Computed values

## hcp Ru (space group P63/mmc), +1.5% uniaxial strain along [11-20]
EAM (force field) results
strain energy: 3.575 meV/atom
uniaxial normal stress (compression negative): 3.696 GPa

## ScZrTi2As2 (space group I4mm), on the lattice of ScZrTi2Sb2
MACE-MPA-0 (machine-learned potential) results
lowest Γ-point phonon frequency excluding acoustic modes (imaginary reported as negative): 87.15 cm^-1

## rhombohedral Mg1 S1 Se3 Sn3 (space group R3m, #160), in the Sn3CdSSe3 lattice
PBEsol results
average nearest-neighbour interatomic distance: 2.869 Å
average nearest-neighbor distance at the 6-coordinate Mg site: 2.765 Å

## tetragonal Ga1 Ti2 Zn1 (space group P4/mmm, #123)
HSEsol results
bulk modulus B_0: 132 GPa

## cubic Ge1 Mn1 Rh1 Ti1 (space group F-43m, #216), biaxially strained by +1.6% in the (001) plane
r²SCAN results
strain energy: 8.353 meV/atom
avg. in-plane stress (+ = tension): 6.259 GPa

## tetragonal Fe1 Ni1 Pt2 (space group P4/mmm, #123), uniaxial strain ∥ [001]: -2.25%
PBEsol results
total magnetic moment per atom: 1.2 μ_B/atom

## tetragonal Ge1 O4 Zr1 (space group I4_1/a, #88), biaxially strained by +3% in the (001) plane
r²SCAN results
strain energy: 26.33 meV/atom
avg. in-plane stress (+ = tension): 12.84 GPa

## ZrAuIn (space group F-43m), -0.75% biaxial strain in the (111) plane
PBEsol results
strain energy: 1.847 meV/atom
avg. in-plane stress (+ = tension): -1.726 GPa

## tetragonal Rh4 W1 (space group I4/mmm, #139)
LDA results
E_f: -0.1 eV/atom

## SrMn2F6 (space group P-31m)
r2SCAN0 results
maximum local spin moment: 4.664 Bohr magnetons

## CuAg3 (space group P-6m2)
r²SCAN results
volume: 16 Å3/atom

## orthorhombic Mo1 Pt2 W1 (space group Pmmm, #47)
HSEsol results
calculated bandgap energy: 0.0 eV

## monoclinic In1 K1 S1 (space group P2_1/m, #11)
r²SCAN results
lowest Γ-point phonon frequency excluding acoustic modes (imaginary reported as negative): 51.72 cm^-1
ε_∞ (isotropic average): 5.939
directionally averaged long-wavelength refractive index: 2.437

## cubic Sn1 Ta1 (space group P2_13, #198)
r²SCAN results
polycrystalline Poisson's ratio ν (Hill average): 0.370
longitudinal sound speed in the polycrystalline material: 4.154 km/s
transverse acoustic velocity v_T in polycrystalline form: 1.889 km/s
Debye characteristic temperature from elastic data: 233.8 K

## rhombohedral Ga1 Hg1 Se2 (space group R-3m, #166)
PET-OMAD-S (machine-learned potential) results
lowest Γ-point phonon frequency excluding acoustic modes (imaginary reported as negative): 65.36 cm^-1

## Cu3PS4 (space group Pmn21), -1.5% biaxial strain in the (010) plane
PBEsol results
remark: doubtful
ε_∞ (isotropic average): 10.22
directionally averaged long-wavelength refractive index: 3.197

## trigonal Br1 Cs3 I2 (space group P-3m1, #164)
r²SCAN results
calculated min. direct gap: 4.438 eV

## monoclinic Ge1 Mo1 Si3 W1 (space group Cm, #8)
LDA results
average DOS within approximately ±0.2 eV of the Fermi level: 0.102 states/eV per atom

## monoclinic Mo1 S8 Sn1 Ti1 V1 (space group P2/m, #10)
r2SCAN+rVV10 results
total magnetic moment per atom: 0.2 μ_B/atom

## monoclinic Mg2 O4 Zr1 (space group C2/m, #12)
r²SCAN results
electron effective mass: 0.83 m_0

## 8H-SiC (space group P6_3mc, #186), under an applied pressure of 7.5 GPa
PBEsol results
lowest Γ-point phonon frequency excluding acoustic modes (imaginary reported as negative): 109.9 cm^-1
average lattice thermal conductivity at 300 K: 416.8 W m-1 K-1
lattice thermal conductivity κ_⊥ (normal to c) at 300 K: 470.5 W m-1 K-1
lattice thermal conductivity parallel to c (300 K): 309.5 W m-1 K-1
average lattice thermal conductivity of the isotopically pure crystal at 300 K: 479.1 W m-1 K-1
measured: SiC (4H, P63mc) at ambient pressure: thermal conductivity 4.9 W/(cm K) (298 K, high purity), thermal conductivity 345 W/(m K) (single crystal, along c, 300 K, semi-insulating); SiC (6H, P63mc) at ambient pressure: thermal conductivity 490 W/(m K) (single crystal, in the basal plane, 300 K, high purity)

## wurtzite CdS, biaxially strained by +1.5% in the (11-20) plane
LDA results
strain energy: 2.866 meV/atom
avg. in-plane stress (+ = tension): 1.292 GPa

## tetragonal Ca1 Mg1 O8 W2 (space group I-4, #82)
LDA results
maximum zone-centre phonon frequency ω_max of the modelled cell: 908.9 cm^-1

## Zr2TiHfO8 (space group C222)
r2SCAN0 results
calculated min. direct gap: 5.710 eV

## ScGaAlN3 (space group Imm2), -1% biaxial strain in the (001) plane
B1WC results
calculated bandgap energy: 2.7 eV

## orthorhombic O4 Sn1 Sr2 (space group Cmce, #64), under an applied pressure of 5 GPa
rigid-ion Morse (force field) results
remark: doubtful
lowest Γ-point phonon frequency excluding acoustic modes (imaginary reported as negative): -85.27 cm^-1

## trigonal Ge1 I6 Rb1 Sb1 (space group P312, #149)
PBEsol results
volume: 45 Å3/atom

## Tl2PbI4 (space group C2/m)
r²SCAN results
remark: without LO-TO splitting
highest-frequency Γ mode without LO–TO splitting: 98 cm^-1

## monoclinic Ba1 Ni1 O4 Sr2 (space group C2/c, #15), under an applied pressure of 5 GPa
HSE06 results
lowest Γ-point phonon frequency excluding acoustic modes (imaginary reported as negative): -466.9 cm^-1

## CuGa5Te8 (space group P-42m)
r²SCAN results
lattice parameter a: 5.942 Å
lattice constant c: 12.06 Å
ρ: 5.590 g/cc
average nearest-neighbour interatomic distance: 2.613 Å

## orthorhombic Al1 Nb1 Ti1 (space group Imma, #74)
LDA (VWN) results
average DOS within approximately ±0.2 eV of the Fermi level: 0.954 states/eV per atom

## trigonal Hf1 Sn2 Te6 (space group P-3m1, #164), biaxially strained by +2% in the (0001) plane
r2SCAN+D3(BJ) results
average DOS within approximately ±0.2 eV of the Fermi level: 0.228 states/eV per atom
strain energy: 5.799 meV/atom
avg. in-plane stress (+ = tension): 1.444 GPa